[optB88-vdW] Y2HfN3 (I4/mmm), Ta substituting for Y, 1 in 10: density of states within about 0.4 eV of the Fermi level = 0.207 states/eV per atom
[DD-RSH-CAM] Cd3Zn5Te8 (Pmm2), neutral Zn-on-Te antisite (site 2 of 6), 32-atom cell: largest spin moment on one atom = 0.246 μB
[DFT (PBEsol)] Mg3V2O8 (R-3m): shear modulus (Hill average) = 64.98 GPa, Young's modulus (Hill average) = 165.0 GPa, elastic constant C11 = 197.4 GPa, elastic constant C12 = 67.84 GPa, elastic constant C13 = 81.12 GPa, elastic constant C33 = 222.1 GPa
[PET-OMat-S (machine-learned potential)] YFeCrSi2 (I-4m2): bulk modulus = 121 GPa